Computed values

We ran HSEsol on PdInAu2Sn2 (space group R3m) and found that its density of states within about 0.2 eV of the Fermi energy is 0.328 states/eV per atom.

When GeHfO$_{4}$ (space group Cmmm, No. 65) is calculated with DFT-HSE06, the calculated electronic band gap is 3.39 eV.

When RuRh$_{2}$Ga$_{3}$ (space group P4/mmm, No. 123) is calculated with DFT-HSE06, the density of states within about 0.2 eV of the Fermi energy is 0.173 states/eV per atom.

When VMn$_{2}$ (space group I4/mmm, No. 139) is calculated with DFT-r2SCAN, the calculated density is 7.893 g/cm3, the mean nearest-neighbour distance is 2.441 Å, the lattice constant a is 2.824 Å, the c lattice constant is 8.481 Å and the Mn-site bond length averaged over the 8 nearest neighbours is 2.450 Å.

We ran DFT-HSE06 on LaPt$_{3}$Al$_{2}$ (space group P6/mmm, No. 191) (remark: doubtful: it includes the strain energy of another functional's geometry) and found that its formation energy per atom is -1.28 eV/atom.

When CsHI$_{2}$ (space group C2/c, No. 15) is calculated with LAK (remark: doubtful: it includes the strain energy of another functional's geometry), the formation energy per atom is -1.00 eV/atom.

When Ca$_{2}$ZnSn (space group P4/mmm, No. 123) is calculated with PET-OMat-S (machine-learned potential) (remark: without LO-TO splitting), the highest Γ-point phonon frequency is 195 cm-1.

We ran HISS on CdInPS (space group R3m, No. 160) and found that its calculated electronic band gap is 2.01 eV.